DFT results

Crystal	Space group	Case	Functional	Theoretical bandgap [eV]
BeTiB	P-6m2	(11-20) surface, 6.6 Å film	LDA	0.00